{"formula": "YLi₃Sb₂", "sg": "No. 164", "xc": "HSE06", "calculated minimum direct band gap [eV]": 1.37}
{"formula": "K2PdBr4Cl2", "sg": "I4/mmm", "xc": "r2SCAN+rVV10", "cell volume per atom [A^3/atom]": 28}
{"formula": "K₂GeI₆", "sg": "No. 128", "xc": "HSE06", "calculated bandgap energy [eV]": 0.8}
{"formula": "Nd₂CaTe₄", "sg": "No. 166", "xc": "PBE", "enthalpy of formation [eV/atom]": -1.5}
{"formula": "β-lutetium orthoborate", "experimental value": "LuBO3 (phase not stated): density 6.9 g/cm³", "xc": "HSE06", "calculated minimum direct band gap [eV]": 7.28, "theoretical density [g/cc]": 6.83, "decomposition energy (negative if stable) [meV per atom]": 18}
{"formula": "Pd₄Ho₃Ge₄", "sg": "No. 71", "xc": "r2SCAN", "remark": "4f moments left out", "net spin moment [Bohr magnetons per atom]": 0.0}
{"formula": "Ti2Mn3Si", "sg": "P63/mmc", "xc": "r2SCAN", "modulus of elasticity in shear [GPa]": 101, "Young's modulus of elasticity [GPa]": 233}
{"formula": "IrRhFe", "sg": "No. 107", "xc": "r2SCAN", "calculated bandgap energy [eV]": 0.0}
{"formula": "hafnium tritelluride", "sg": "No. 11", "xc": "PBE", "enthalpy of formation [eV/atom]": -0.6}
{"formula": "TiCuS₂", "sg": "No. 156", "xc": "r2SCAN", "enthalpy of formation [eV/atom]": -1.1}
{"formula": "CaSiP₂", "sg": "No. 43", "xc": "r2SCAN+rVV10", "cell volume per atom [A^3/atom]": 22}
{"formula": "OsCrBa₂O₆", "sg": "No. 187", "xc": "r2SCAN+U", "theoretical density [g/cc]": 7.53, "decomposition energy (negative if stable) [meV per atom]": 19}